## HgCd2MgSSe3 [Pm]
DFT (r2SCAN) results
average volume per atom: 27.4 Å3/atom

## Co2Al2PbSi [Imma]
DFT (r2SCAN) results
average volume per atom: 15.5 Å3/atom

## Ta2Hf2CN [Cmmm]
DFT (PBEsol) results
formation energy: -0.86 eV/atom

## AuCs5O2Se [P4/mmm]
DFT (PBEsol) results
VRH shear modulus G: 8.25 GPa
Young's modulus E in the Hill approximation: 21.98 GPa
elastic constant C11: 37.76 GPa
elastic constant C12: 8.52 GPa
elastic constant C13: 13.86 GPa

## CdSr2Sb2 [Cmc21]
PET-MAD-S 1.6 (machine-learned potential) results
lowest optical phonon frequency at Γ (imaginary shown as negative): 50.36 cm-1

## Cd5ZnS4Te2 [P3m1]
DFT (PBEsol) results
compression modulus: 53 GPa

## PbGe5P6 [Cm]
rVV10 results
lowest optical phonon frequency at Γ (imaginary shown as negative): 48.36 cm-1

## AlGa2BP4 [P3m1]
hybrid DFT (HSE06) results
calculated electronic band gap: 1.45 eV

## NdCsS2 [P63/mmc], ε_biax = +3% in the (0001) plane, all other strains zero
PBEsol+SOC results
maximum local spin moment: 2.882 Bohr magnetons
maximum absolute site-resolved orbital moment m_orb: 2.010 Bohr magnetons

## SrSiO3 [Pm-3m]
DFT (r2SCAN) results
lowest optical phonon frequency at Γ (imaginary shown as negative): 254.6 cm-1
average high-frequency dielectric constant: 3.671
long-wavelength refractive index n∞ averaged over polarisation directions: 1.916
double refraction (ne − no): 0.000
experiment: SrSiO3 (monoclinic): refractive index 1.637 (at 589 nm, larger of two listed indices)

## GaSb [Fm-3m]
DFT (r2SCAN) results
average volume per atom: 23.7 Å3/atom

## BiIn6Sb2Te2Se [C2/m]
DFT (PBEsol) results
DOS near EF (about ±0.4 eV): 0.384 states/eV per atom
VRH shear modulus G: 22.94 GPa
Young's modulus E in the Hill approximation: 60.17 GPa
maximum zone-centre vibrational frequency of the computational cell: 144.5 cm-1
Hill-averaged Poisson ratio: 0.312
longitudinal wave speed cL in a polycrystal: 3.381 km s⁻¹

## CuPtRuTi [Pmmm]
MACE-MPA-0 (machine-learned potential) results
VRH shear modulus G: 87.48 GPa
Young's modulus E in the Hill approximation: 231.4 GPa
Hill-averaged Poisson ratio: 0.323
longitudinal wave speed cL in a polycrystal: 5.265 km s⁻¹
transverse elastic wave velocity in the polycrystal: 2.695 km s⁻¹
θD^el: 372.5 K

## NaIrSe2 [R3m]
PET-OMat-S (machine-learned potential) results
elastic constant C44: 9.44 GPa
Hill-averaged Poisson ratio: 0.305
longitudinal wave speed cL in a polycrystal: 3.493 km s⁻¹
transverse elastic wave velocity in the polycrystal: 1.851 km s⁻¹
θD^el: 222.0 K

## InZrHfMg [P2/m]
DFT (r2SCAN) results
average volume per atom: 21.5 Å3/atom

## Ti2AuAg3 [P4mm], on the lattice of Sc2AuAg3
r²SCAN+rVV10 results
net spin moment: 0.24 Bohr magnetons per atom

## AuTi3 [I4/mmm]
OFR2 results
remark: doubtful
average Fermi velocity: 1.835 10⁵ m/s

## BeCdSe2 [P-4m2], -0.5% biaxial strain in the (001) plane
DFT (PBEsol) results
average volume per atom: 21.9 Å3/atom

## GaAuTi [F-43m], (001) biaxial strain, ε = -1.2%
TPSSh results
calculated electronic band gap: 0.94 eV

## GaAl2As3 [P3m1], +1% biaxial strain in the (10-10) plane
DFT (PBEsol) results
lowest optical phonon frequency at Γ (imaginary shown as negative): 60.50 cm-1
isotropic average of the lattice thermal conductivity tensor at 300 K: 36.70 W/m·K
κph(300 K) perpendicular to the c axis: 39.77 W/m·K
phonon thermal conductivity along the c-axis at 300 K: 30.55 W/m·K
average κL at 300 K (isotopically pure): 37.03 W/m·K

## Hg2Pb3SSe4 [R3m]
r²SCAN+SOC results
formation energy: -0.32 eV/atom

## Ni4InSb [C2/m], on the lattice of Ni4AgSb
MACE-MPA-0 (machine-learned potential) results
remark: without LO-TO splitting
highest Γ-point phonon frequency: 256 cm-1

## Pd5ScP [P4/mmm]
mBEEF results
DOS near EF (about ±0.2 eV): 0.237 states/eV per atom

## rock salt SnTe
DFT (LDA) results
longitudinal wave speed cL in a polycrystal: 3.762 km s⁻¹
transverse elastic wave velocity in the polycrystal: 2.229 km s⁻¹
θD^el: 235.9 K
experiment: longitudinal speed of sound 3250 m/s, or 3.25 km/s (ultrasonic pulse echo), transverse speed of sound 1.75 km/s (ultrasonic pulse echo), Debye temperature 132 K (cubic)